Computed values

[GW (G₀W₀@r2SCAN)] SnSi7C8 (C2), neutral C interstitial, 48-atom cell: calculated E_LUMO − E_HOMO = 0.809 eV
[PBEsol] cubic Laves phase PuAl2: calculated E_LUMO − E_HOMO = 0.047 eV
[r²SCAN] Zr2FePtSb2 (I-42d), neutral Fe-on-Pt antisite (Fe_Pt), cell size N_atoms = 24 (remark: doubtful: the moment doesn't fit the electron count, so bands are partly filled on this k-mesh): calculated E_LUMO − E_HOMO = 0.000 eV
[r2SCAN+D3(BJ)-ATM] RuPSe (P21/c), Te substitutional on P (Te_P), 25% Te substitution: calculated E_LUMO − E_HOMO = 0.000 eV